Simulation summary

DFT (PBE) run on half-Heusler HfNiSi, 4 GPa (remark: doubtful) finished: average high-frequency dielectric constant = 19.49, long-wavelength refractive index n∞ averaged over polarisation directions = 4.414